Simulation summary

According to vdW-DF2, CoSn$_2$ (I4/mcm, no. 140) (ε$_{biax}$ = +0.8% in the (100) plane) has a DOS near E$_F$ (about ±0.2 eV) of 0.733 states/eV per atom, a strain energy per atom of 1.256 meV per atom and an average of the two in-plane principal stresses (tension taken as positive) of 1.050 GPa. According to PBEsol, zinc-blende CW has a DOS near E$_F$ (about ±0.2 eV) of 0.519 states/eV per atom, an average band velocity magnitude at E$_F$ of 4.414 10⁵ m/s and a relative total energy (P4/nmm phase taken as zero) of 347.2 meV per atom. According to WC, LuNb2Al4 (I4/mmm) has a DOS near E$_F$ (about ±0.2 eV) of 0.494 states/eV per atom. According to HISS, CoGe$_2$V (P4/nmm, no. 129) (ε$_{biax}$ = -0.5% in the (001) plane) has a DOS near E$_F$ (about ±0.2 eV) of 0.262 states/eV per atom. According to SCAN+rVV10, AlAu$_5$Zn$_4$ (P4/mmm, no. 123) (at the lattice parameters of Pd$_5$Zn$_4$Al) has a DOS near E$_F$ (about ±0.2 eV) of 0.204 states/eV per atom. At the r2SCAN level, Cu3Au-type Cu$_3$Pt ([110] axis strained uniaxially by -1.5%) shows a DOS near E$_F$ (about ±0.2 eV) of 0.426 states/eV per atom, a strain energy per atom of 1.580 meV per atom and a σ$_{uniaxial}$ (tensile > 0) of -2.815 GPa. At the r2SCAN-L level, B2 TiPd (Pm-3m) shows a DOS near E$_F$ (about ±0.2 eV) of 1.620 states/eV per atom and an average band velocity magnitude at E$_F$ of 3.384 10⁵ m/s. At the GFN1-xTB (tight binding) level, NbTiMoS6 (P3m1) (-1% biaxial strain in the (0001) plane) (remark: doubtful: it relaxed to a cell whose proportions differ from the given one's by over 8%) shows a DOS near E$_F$ (about ±0.2 eV) of 0.681 states/eV per atom, a strain energy per atom of 1.574 meV per atom and an average of the two in-plane principal stresses (tension taken as positive) of -1.780 GPa. At the HSE12 level, CaLaNi$_2$Si$_4$ (Amm2, no. 38) shows a DOS near E$_F$ (about ±0.2 eV) of 0.288 states/eV per atom. At the r2SCAN+D3(BJ)+SOC level, Al$_5$AuMoW (Pmm2, no. 25) shows a DOS near E$_F$ (about ±0.2 eV) of 0.167 states/eV per atom. At the PBEsol level, InNi$_2$ (Cmcm, no. 63) shows a DOS near E$_F$ (about ±0.2 eV) of 0.708 states/eV per atom and a relative total energy (P63/mmc phase taken as zero) of -21.99 meV per atom. According to HSE06, Au$_6$MgPt (I4/mmm, no. 139) has a DOS near E$_F$ (about ±0.2 eV) of 0.273 states/eV per atom. According to HSEsol+SOC, La3RhSe2 (I4/mmm) has a DOS near E$_F$ (about ±0.2 eV) of 0.551 states/eV per atom. At the rev-vdW-DF2 level, As$_3$CoMn (Cmmm, no. 65) shows a DOS near E$_F$ (about ±0.2 eV) of 0.554 states/eV per atom, a spin polarisation in the vicinity of the Fermi level of -32.73 % and a largest single-site spin moment (m$_{max}$) of 3.127 μ_B. At the WC level, GaPt$_6$Sc (P4/mmm, no. 123) shows a DOS near E$_F$ (about ±0.2 eV) of 0.654 states/eV per atom. At the HSE06 level, B19 IrW shows a DOS near E$_F$ (about ±0.2 eV) of 0.490 states/eV per atom and an average band velocity magnitude at E$_F$ of 6.427 10⁵ m/s.